{"formula": "α-quartz SiO2", "case": "O interstitial adjacent to Ge substituting for Si, charge +1, spin 1/2, about C1 symmetry, nucleus: O with 1 O at 1.31 Å and 1 Ge at 1.93 Å, part of the defect and with the most spin", "xc": "DD-PBE0 on HSE06 geometries", "Fermi contact hyperfine coupling a_iso of ¹⁷O [MHz]": -65.3, "uniaxial hyperfine constant b of the oxygen-17 nucleus (A∥ = a + 2b) [MHz]": -94.3, "Voronoi spin population of the atom [electrons]": 0.522}